Simulation summary

hybrid DFT (HSE06) run on interstitial-type O defect near the boundary of non-crystalline HfO₂ on non-crystalline In₂O₃, 1.7 Å into the amorphous HfO2 from interface 2, bonded to 2 In + 1 O at charge +2, bonded to 2 Hf + 1 In at charge -2 (remark: one site in one model; includes a wider rearrangement of the stack; the defect moves or rebonds away from this site; not converged with the cell's size; this method missed its lab check) finished: transition level above valence band of amorphous In2O3 (0/-2) = 1.63 eV, transition level below conduction band of amorphous In2O3 (0/-2) = 0.40 eV, transition level above valence band of amorphous HfO2 (0/-2) = 1.65 eV, transition level below conduction band of amorphous HfO2 (0/-2) = 3.91 eV